First-principles data

BI3 adsorbed on Mo(110) already carrying 23.2 B adatoms per square nanometre, surface cell area 1.12 nm² by rev-vdW-DF2 (remark: an adsorbed state may be short-lived) -> net charge of the adsorbed species by Bader analysis 0.03 e, change in work function due to adsorption -0.80 eV, largest harmonic frequency of the adsorbed species 673 cm^-1
Si2H6 on am-HfO2 with a surface OH concentration of 6.7×10¹⁴ cm⁻², coverage 0.84 × 10¹⁴ cm⁻², molecular state by r2SCAN+rVV10 (remark: one small patch, and a learned potential made the glass; some Bader basins are ill defined) -> net charge of the adsorbed species by Bader partitioning 0.01 e
H atom adsorbed on Ir(211) at an O precoverage of 3.7 nm⁻², surface cell area 1.09 nm² by rev-vdW-DF2 -> net charge of the adsorbed species by Bader analysis -0.12 e, change in work function due to adsorption 0.04 eV, largest harmonic frequency of the adsorbed species 1436 cm^-1
CH3NH adsorbed on Si-terminated IrSi(011) (axes b < a < c) by rev-vdW-DF2 -> net charge of the adsorbed species by Bader analysis -0.68 e, change in work function due to adsorption of one adsorbate per 1.57 nm² -0.29 eV, largest harmonic frequency of the adsorbed species 3456 cm^-1
ClF3 adsorbed on Si(100)-(2×1), with one Cl on each dimer atom, coverage 0.85 per nm², intact by r2SCAN+rVV10 (remark: at best metastable, as a reacted form is lower in r2SCAN+rVV10) -> net charge of the adsorbed species by Bader partitioning -0.01 e, adsorption-induced vacuum level shift 0.05 eV
TaCl5 adsorbed on the clean W(110) surface, coverage 0.88 × 10¹⁴ cm⁻², molecular state by r2SCAN+rVV10 (remark: partly dissociated, with a bond stretched by over 18%; at best metastable, as a reacted form is lower in r2SCAN+rVV10) -> net charge of the adsorbed species by Bader partitioning -1.30 e, adsorbate-induced work function change 0.05 eV
Ru(CH2C(CH)CH2) on the Ru(0001) surface by rev-vdW-DF2 -> net charge of the adsorbed species by Bader analysis -0.42 e, change in work function due to adsorption of one adsorbate per 1.02 nm² -0.78 eV, largest harmonic frequency of the adsorbed species 3059 cm^-1
AlH(N(CH3)2) adsorbed on Al-terminated γ-TiAl(110) by rev-vdW-DF2 -> net charge of the adsorbed species by Bader analysis -0.52 e, change in work function due to adsorption of one adsorbate per 1.37 nm² -0.21 eV, largest harmonic frequency of the adsorbed species 2984 cm^-1
atomic H adsorbed on Al-terminated θ-CuAl2(001) precovered with 10.9 N per nm², surface cell area 1.46 nm² by rev-vdW-DF2 (remark: the surface itself rearranges; may include a further rebuilding of the surface) -> net charge of the adsorbed species by Bader analysis -0.73 e, change in work function due to adsorption 0.01 eV, largest harmonic frequency of the adsorbed species 1314 cm^-1
AlHMe2 adsorbed on bare NiSi(010), in the setting Pnma, whose b is the shortest axis, coverage 0.89 × 10¹⁴ cm⁻², molecular state by r2SCAN+rVV10 (remark: partly dissociated, with a bond stretched by over 18%; the thin slab distorts; the surface is metastable, as it has a lower form; at best metastable, as a reacted form is lower in r2SCAN+rVV10) -> net charge of the adsorbed species by Bader partitioning -0.04 e, adsorbate-induced work function change -0.19 eV
AlEt3 adsorbed on hydroxylated wurtzite ZnO(10-10), with 3.0 terminal OH, 3.0 bridging OH and 3.0 H2O per nm², coverage 0.75 × 10¹⁴ cm⁻², molecular state by r2SCAN+rVV10 (remark: a bond of the surface opens) -> net charge of the adsorbed species by Bader partitioning 0.01 e, adsorption-induced vacuum level shift 0.82 eV
CCHCH2CCCH2CHC on the (211) surface of rhodium by rev-vdW-DF2 -> net charge of the adsorbed species by Bader analysis -1.02 e, change in work function due to adsorption of one adsorbate per 1.07 nm² -0.65 eV, largest harmonic frequency of the adsorbed species 2971 cm^-1
pyridine adsorbed on bare In0.5Ga0.5As(110), coverage 0.69 × 10¹⁴ cm⁻², molecular state by r2SCAN+rVV10 (remark: the alloy is an ordered stand-in) -> net charge of the adsorbed species by Bader partitioning 0.06 e, adsorption-induced vacuum level shift -0.93 eV
Ti(CH3CH(CH3)OH)(CH3CH(CH3)O)3(NH2) adsorbed on N/Ti-terminated TiN(100) by rev-vdW-DF2 -> net charge of the adsorbed species by Bader analysis -0.74 e, change in work function due to adsorption of one adsorbate per 1.34 nm² -0.90 eV, largest harmonic frequency of the adsorbed species 3452 cm^-1
AlMe2(OiPr) adsorbed on α-cristobalite SiO2(101) with 4.9 Si-CH3 per nm², coverage 0.61 × 10¹⁴ cm⁻², molecular state by r2SCAN+rVV10 -> net charge of the adsorbed species by Bader partitioning 0.00 e, adsorption-induced vacuum level shift 0.15 eV
AsH3 on am-Al2O3 with a surface OH concentration of 7.2×10¹⁴ cm⁻², coverage 0.90 × 10¹⁴ cm⁻², molecular state by r2SCAN+rVV10 (remark: one small patch, and a learned potential made the glass; the surface is metastable, as it has a lower form) -> net charge of the adsorbed species by Bader partitioning 0.03 e, adsorption-induced vacuum level shift 0.04 eV